r2SCAN run on Cu6GaGe in P-6m2 finished: permittivity at 633 nm (ε1) = -3.4, permittivity at 633 nm (ε2) = 15
r2SCAN run on Pd3Se in Cmcm finished: permittivity at 633 nm (ε1) = -4.9, permittivity at 633 nm (ε2) = 14
r2SCAN run on Zn4AgPdLa2 in No. 38 finished: permittivity at 633 nm (ε1) = -2.6, permittivity at 633 nm (ε2) = 21
r2SCAN run on PdAu2Al6 in Immm finished: permittivity at 633 nm (ε1) = -10, permittivity at 633 nm (ε2) = 2.3
r2SCAN run on Au4Sr in No. 12 finished: permittivity at 633 nm (ε1) = -6.4, permittivity at 633 nm (ε2) = 12
r2SCAN run on ZnIrCaSi2 in No. 119 finished: permittivity at 633 nm (ε1) = -1.6, permittivity at 633 nm (ε2) = 9.7
r2SCAN+rVV10 run on HfSc2Sr3As6 in No. 12 finished: permittivity at 633 nm (ε1) = 3.9, permittivity at 633 nm (ε2) = 9.0
r2SCAN run on SnGa2Ca2 in No. 65 finished: permittivity at 633 nm (ε1) = -3.1, permittivity at 633 nm (ε2) = 14